DFT results

Crystal; Symmetry; Method; Remark; Result
C10H11NO4; P-1; r²SCAN+rVV10; -; "electron mass (at 26° from [1−11]) 1.3 m_e; electron mass (at 2° from [111]) 5.2 m_e; electron mass (at 24° from a) 18 m_e"
HfFe6Ge6; Immm; r2SCAN; -; sizes of spin moments (with spin-orbit coupling, Fe) 2.50 μB
MgTi3Ir4; R-3m; r2SCAN; -; "mean Bader basin volume (Mg) 4.8 Å³; mean Bader basin volume (Ti) 8.7 Å³; mean Bader basin volume (Ir) 22.0 Å³"
C8H4Cl2S8; C2/m; HSE06; -; "theoretical least direct gap 0.23 eV; theoretical band gap with spin-orbit coupling 0.10 eV; theoretical least direct gap with spin-orbit coupling 0.23 eV"
Cs2PbPuO6; C2/m; r2SCAN; -; "nearest neighbours (Pu–O) 1.90 Å; nearest neighbours (Pb–O) 2.05 Å; nearest neighbours (Cs–O) 3.07 Å"
Y4CNSe2; P2/m; r2SCAN; -; "colour CIELAB (L*) 60; colour CIELAB (a*) -4; colour CIELAB (b*) 2; colour CIELAB (C*) 4"
Na3Y3TeS8; R-3m; r2SCAN; -; "mean Bader basin volume (Na) 9.4 Å³; mean Bader basin volume (Y) 14.4 Å³; mean Bader basin volume (Te) 19.3 Å³; mean Bader basin volume (S) 33.4 Å³"
C13H16AgClN2; P-1; r²SCAN+rVV10; -; "electrons per atom (filled shells, H 1s) 0.6; band centre from the valence band top (filled shells, H 1s) -5.55 eV; electrons per atom (filled shells, Cl 3p) 5.7; band centre from the valence band top (filled shells, Cl 3p) -1.98 eV"
Li4HoTm3S8; R-3m; HSE06; 4f levels left out; theoretical band gap 2.94 eV
Ti4MnPd; P4/mmm; r2SCAN; -; "mean Bader charge (Ti) 0.67 e; mean Bader charge (Mn) -1.14 e; mean Bader charge (Pd) -1.54 e"
Ni2PtP; Cmcm; r2SCAN; -; "electrons per atom (filled shells, Ni 3d) 8.9; band centre from the Fermi level (filled shells, Ni 3d) -2.15 eV; electrons per atom (filled shells, Pt 5d) 8.9; band centre from the Fermi level (filled shells, Pt 5d) -3.83 eV; electrons per atom (filled shells, P 3p) 3.7; band centre from the Fermi level (filled shells, P 3p) -6.38 eV"
Li2SnSe3·7H2O; P-1; r²SCAN+rVV10; -; theoretical least direct gap with spin-orbit coupling 2.42 eV
CsLuMnS3; Cmcm; HSE06; -; theoretical least direct gap 3.30 eV
Y2FeIr3; R-3m; r2SCAN; -; formation energy -0.77 eV per atom
Rb2Cd(CO3)2; R-3m; r2SCAN; -; formation energy -1.70 eV per atom
Mg2Ni5Si4; Fmmm; r2SCAN; -; "reflectance (450 nm) 46 %; reflectance (550 nm) 52 %; reflectance (633 nm) 54 %; reflectance (650 nm) 55 %"